PBE+D3(BJ) predicts that TaSe2 in #12 has a formation energy of -0.81 eV per atom.
r²SCAN predicts that alpha-PbF2 in Pnma has a computed band gap of 4.74 eV. Experimentally, PbF2 (cubic, Fm-3m) has a band gap of 5.0 eV.